DFT results

compound & symmetry & system & method & remark & result \\
\hline
As on Si's site near the interface of SiO2 on Si(001) (model 3) & - & 1.6 Å from interface 2 in a-SiO2, coordinated by 4 O & HSE06 hybrid DFT & one site in one model & net spin moment (charge state +1) 0.00 μB; length of the As atom's shortest bond, to O (charge state +1) 1.750 Å; intrinsic atomic orbital (IAO) charge of the As atom (charge state +1) 1.34 e \\
P21/c monoclinic phase of ZrO2 with Mg dopants on 6.25% of cation sites and Nb co-dopants on 12.5% & - & stress-free, Zr26Nb4Mg2O64 SQS supercell, one configuration & r2SCAN+rVV10 & - & effective coordination number of O 3.4; mean bond length of O 2.123 Å \\
a single Fe adatom at a close-packed step of Rh(100) & - & - & GGA-PBEsol & the same calculation in r2SCAN+rVV10 missed its lab check on metal adatoms & adsorption energy at the step's foot, from the free atom (negative if bound) -5.752 eV \\
added oxygen atom in amorphous Cu50Zr50 & - & single cell, highest saddle point on the lowest-barrier percolation path, Zr neighbors at 1.98, 2.03 and 2.05 Å, no ZPE correction & r2SCAN meta-GGA & not checked against measurements; a site's energy may be too low, if the glass itself settled; a most stable site has a host atom moved to another place, and a lower one may have been missed; for H in metallic glasses such barriers are mostly above the measured ones; a learned potential made the glass & activation energy of diffusion 1.98 eV \\
β-gallium oxide & - & Gd atom occupying a Ga lattice site (Gd_Ga), octahedral Ga position, charge q = 0, defect density 1e20 cm⁻³, isotropic average & r2SCAN + T-matrix and Boltzmann transport & this method missed its lab check; probably a little high, from the phonon mesh & reduction of the lattice thermal conductivity at 300 K 28 %; added thermal resistivity at 300 K 21 m K/kW \\
wurtzite aluminum nitride & P6_3mc & Sc–B defect pair (Sc_Al–B_Al), charge +1, spin 1/2, about Cs symmetry, nucleus: Sc with 4 N at 2.03 to 2.12 Å, part of the defect, 3.01 Å from the atom with the most spin & HSE06 hybrid DFT & transition-metal guests' couplings missed their lab check & isotropic ⁴⁵Sc hyperfine coupling a -0.70 MHz; axial ⁴⁵Sc hyperfine coupling b (A∥ = a + 2b) 0.68 MHz \\
bare anatase TiO2(101) & - & one impact of a neutral 25 eV Ar atom, perpendicular incidence, aimed 0.1 Å off the highest Ti atom, path 1.58 Å from O (at the top) and 0.10 Å from Ti (0.9 Å below the top), substrate at 0 K & r2SCAN molecular dynamics & one trajectory, not a mean & kinetic energy of the atoms that stay (at the run's end, after 182 fs) 9.36 eV; gain in potential energy (at the run's end, after 182 fs) 10.72 eV; energy carried off by the damping that stands for the surrounding solid (at the run's end, after 182 fs) 2.39 eV \\
Ge(100)-2×1 with both atoms of every dimer capped by a single H & - & reaction Ge-H* + SiH2Cl2 → Ge-SiH2Cl* + HCl (ligand exchange on a hydrogen-ended surface), surface cell area 1.28 nm² & rev-vdW-DF2//r2SCAN+rVV10 & not checked against measurements & adsorption energy before reaction (negative if bound) -0.26 eV; reaction energy (from the separated reactants to the separated products) 0.45 eV; reaction energy (from the separated reactants to the adsorbed products, before desorption) 0.25 eV; desorption energy of the gaseous product 0.20 eV \\
H adatom on Ni/Si-terminated NiSi(111) at an initial O coverage of 13.0 nm⁻² & - & 1.16 nm² surface supercell & rev-vdW-DF2 & the surface itself rearranges; the layer rearranges into a lower form than its reference; an adsorbed state may be short-lived; the layer has a lower arrangement that the search missed; may include a further rebuilding of the surface & shortest bond from adsorbate H to surface Ni 1.55 Å; shortest bond from adsorbate H to surface Si 1.71 Å \\
hydroxylated monoclinic HfO2(-111) with terminal and bridging OH densities of 2.3 and 2.3 nm⁻² respectively & - & band of the bend of OH bonded to two Hf (the highest in wavenumber of 4 such; one mode per cell) at the reacting site after the step O-H* + RuCp2 → O-Ru(C5H5)* + CpH, 1.3 nm² supercell & r2SCAN+rVV10 & not checked against measurements; the product may have lower forms & infrared intensity (per cell, field normal to the surface) 0.4 km/mol \\
reaction Ir(MeCp)(cod)* → Ir(cyclo[C(CH2)CHCHCHCH])(cod)* + H* on Ir(111) precovered with 5.6 CO per nm² & - & 1.61 nm² cell, cod: 1,5-cyclooctadiene & harmonic transition-state theory on r2SCAN+rVV10//rev-vdW-DF2 & the same calculation in rev-vdW-DF2 missed its lab check on clean surfaces' barriers; any barrier to entering the layer is left out; may be too fast, as any rise to the separated fragments isn't counted & log10 of the reaction probability per collision from the gas (300 °C, if the layer doesn't block it) 0.0 \\
OH-terminated α-cristobalite SiO2(101) with 4.9 OH nm⁻² as single silanols & - & reaction O-GeCl3* + NH3 → O-GeCl2(NH2)* + HCl (co-reactant's ligand exchange; following O-H* + GeCl4 → O-GeCl3* + HCl; the grafted Ge is bonded to one O of the surface), 1.63 nm² surface cell & transition-state theory on HSE06-D3(BJ)//r2SCAN+rVV10 with a ωB97M-V cluster correction & r2SCAN+rVV10 missed its lab check on barriers; the products lie above the transition state & log10 of the rate constant of crossing the barrier in s⁻¹ (from the adsorbed state, 300 °C) 6.3; log10 of the rate constant of crossing the barrier in s⁻¹ (from the adsorbed state, 400 °C) 7.2 \\
P on Si's site near the interface of HfO2/SiO2 on Si(001) & - & interface 1 (SiO2 on the upper Si(001) face), 2.1 Å into the Si & TASK & one site in one model; one charge is only metastable; includes a wider rearrangement of the stack; the same calculation in HSE06 missed its lab check & transition level above valence band of Si (0/-1) 1.06 eV \\
zincblende gallium arsenide & - & Ru atom occupying a Ga lattice site (Ru_Ga), ground-state structure at each charge state q & r2SCAN meta-GGA & - & relaxation volume (charge 0) -3.0 Å³; slope of the formation energy with tensile biaxial strain in the (001) plane (charge 0, minimum over orientations) -19 meV/%; slope of the formation energy with tensile biaxial strain in the (001) plane (charge 0, maximum over orientations) 32 meV/%; slope of the formation energy with tensile strain under uniaxial stress along [110] (charge 0, minimum over orientations) -42 meV/%; slope of the formation energy with tensile strain under uniaxial stress along [110] (charge 0, maximum over orientations) 24 meV/% \\
bare (110)-oriented Mo & - & band of the C-H stretch of CH bonded to two C and Mo (2 modes per cell) at the reacting site after the step C5H5* → C5H4* + H* (earlier: Cp is adsorbed alone), 1.1 nm² supercell & rev-vdW-DF2 & such values missed their lab check in r2SCAN+rVV10; the product may have lower forms & harmonic wavenumber (intensity-weighted mean) 3108 cm-1 \\
amorphous indium gallium zinc oxide (In:Ga:Zn = 1:4:1 in atomic ratio) with interstitial hydrogen & - & model 5 (174 atoms/cell) & r2SCAN + transition-state theory & a learned potential made the glass; the activation energy is too high, to judge by measurements & log10 of the defect's diffusivity in cm²/s (charge +1, at 100 °C) -19.4; log10 of the defect's diffusivity in cm²/s (charge +1, at 200 °C) -15.6; log10 of the defect's diffusivity in cm²/s (charge +1, at 300 °C) -13.0; log10 of the defect's diffusivity in cm²/s (charge +1, at 400 °C) -11.2 \\
Nb(110) (clean surface) & - & ordered monolayer of the carboxylic acid C5H10O2 (R-COOH → RCOO* + ½ H2, R = butyl), surface density 3.72 molecules per nm², 2 in each cell & rev-vdW-DF2 & this kind of calculation missed its lab check; such tilts were far too large; a carboxylate has bent over, and binds through its carbon too & mean tilt of the tails from the surface normal 54 degrees \\
amorphous In-Zn-O with In:Zn = 1:1 & - & Zn atom (with a share of the trapped electrons; neighbours O at 1.93, 1.98 and 2.05 Å; nearest metal In at 2.63 Å; 2.48 Å from the defect) at interstitial H (charge -1; as a hydroxyl; nearest metals Zn at 2.5 Å, Zn at 2.5 Å, In at 2.6 Å, In at 2.9 Å and In at 3.1 Å) & LAK on r2SCAN geometries & such values missed their lab check; a learned potential made the glass; it may ionize in a larger cell; metals trap two of the electrons, and in HSE06 such forms are almost never as stable as charge +1; includes a lasting rearrangement of the glass & quadrupole coupling C_Q of ⁶⁷Zn -11.9 MHz; field-gradient asymmetry η 0.86 \\
amorphous In-Ga-Zn oxide (In:Ga:Zn = 3:1:1) & - & O atom (bonded to 2 In and 1 Ga at 1.94 to 2.12 Å), defect-free, quenched sample 7 & r2SCAN meta-GGA & such values missed their lab check; a learned potential made the glass & quadrupole coupling C_Q of ¹⁷O 3.95 MHz; field-gradient asymmetry η 0.44 \\
hydroxylated hexagonal La2O3(0001) (10.0 OH/nm²) & - & surface O atom (bonded to H and 2 La; accepting an H bond from O; 0.2 Å above the adsorbate-free surface's top heavy atom) beside intact adsorbed HCOOH, adsorbed at an areal density of 0.83/nm² & r2SCAN ΔSCF on r2SCAN+rVV10 geometries & its lab check passed, but had no case like this; one of several forms of this termination; the surface is metastable, as it has a lower form; the substrate's O line converged slowly; at best metastable, as a reacted form is lower; a bond of the surface opens & initial-state part of the O 1s shift (relative to the substrate's own line) 0.99 eV \\
(0001) surface of β-Si3N4 bearing 6.0 NH2 and 6.0 NH per square nanometer & - & band of the antisymmetric N-H stretch of weakly hydrogen-bonded NH2 bonded to Hf and Si (the lower in wavenumber of 2 such; one mode per cell) at the reacting site after the step N-HfCl2(NH2)* + NH3 → N-HfCl(NH2)2* + HCl (earlier: HfCl4 binds at N-H and loses Cl as HCl, then NH3 replaces the grafted group's Cl with NH2, releasing HCl), 1.5 nm² supercell & GGA-PBEsol & not checked against measurements; the product may have lower forms; rough, from few k-points & infrared intensity (per cell, summed over both in-plane directions) 110 km/mol \\
amorphous In-Zn-O with In:Zn = 1:2 & - & H atom (neighbours Zn at 1.62 Å (which has 4 O), In at 1.82 Å (4 O); nearest O at 2.58 and 2.59 Å) at an O vacancy holding two H (charge 0; as two H on metals; the missing O was bonded to 1 In and 3 Zn; nearest metals Zn at 1.8 Å, In at 1.8 Å, Zn at 2.2 Å, Zn at 2.7 Å and In at 3.2 Å) & LAK on r2SCAN geometries & such values missed their lab check, which had only other elements; a learned potential made the glass & quadrupole coupling C_Q of ²H 0.098 MHz; field-gradient asymmetry η 0.09 \\
a-InGaZnO4 (cooling rate 3 K/ps) & - & In atom (bonded to 7 O at 2.17 to 2.52 Å), quenched structure 6, no defects & r2SCAN meta-GGA & such values missed their lab check, which had only other elements; a learned potential made the glass & quadrupole coupling C_Q of ¹¹⁵In -191 MHz; field-gradient asymmetry η 0.72 \\
bare C54-TiSi2(001) & - & Zr atom (bonded to 3 N and 5 C, and to Si of the surface) of intact adsorbed ZrCp(NMe2)3, coverage 0.64 per nm² & r2SCAN ΔSCF on r2SCAN+rVV10 geometries & its lab check passed, but had no case like this; the thin slab distorts; the surface is metastable, as it has a lower form; its calibration, in a metal, may not carry over; at best metastable, as a reacted form is lower; less sure for a transition metal in a compound & core-level Zr 3d5/2 binding energy (from the Fermi level, calibrated to one measured line) 181.06 eV \\